First-principles data

orthorhombic-II HfO₂, (0 0 1)-oriented surface, 13.0 Å film by HSE06@PBE → ionization potential (IP) 8.9 eV
rutile MoO₂ in P4₂/mnm, tetragonal, (1 0 0)-oriented surface, 9.3 Å film by PBE (remark: doubtful) → density of states N(E) averaged over approximately E_F ± 0.2 eV 0.341 states/eV per atom, degree of spin polarisation around E_F 21.65 %